Computed values

an isolated slab with 8 metal-atom layers built from bulk antipolar Pbca ZrO2 in the (201) orientation (H2O adsorbed on both surfaces at 6 per 75 Å² each, indexed to lattice parameters 10.1, 5.3 and 5.1 Å) was studied in r2SCAN+rVV10 (remark: not checked against measurements; some molecules are loosely bound and turn easily; sensitive to the arrangement of H), where its absolute vacuum-level difference between the two surfaces equals 0.00 eV and its Δ(E_vac − E_VBM) relative to the bare film (bulk VBM, mean of the two faces) equals 0.71 eV.

Within r2SCAN on r2SCAN+rVV10 geometries, an isolated slab with 8 metal-atom layers built from bulk antipolar Pbca Hf0.5Zr0.5O2 in the (011) orientation (indices based on a 10.0 × 5.2 × 5.1 Å unit cell, layered Hf/Zr ordering, 6 adsorbed H2O per face, 73 Å² surface cell) (remark: not checked against measurements; some molecules are loosely bound and turn easily; sensitive to the arrangement of H) is found to have an absolute vacuum-level difference between the two surfaces of 0.12 eV.

Within HSE06 on r2SCAN+rVV10 geometries, a slab model of the tetragonal HfO2 (110) surface (P42/nmc, free-standing, 8 cation layers) (indexed with a = 3.6 Å, b = 3.6 Å, c = 5.2 Å, slab cell relaxed in plane, per-area values normalized to the as-cut area, no adsorbates) (remark: not checked against measurements) is found to have an absolute vacuum-level difference between the two surfaces of 0.09 eV.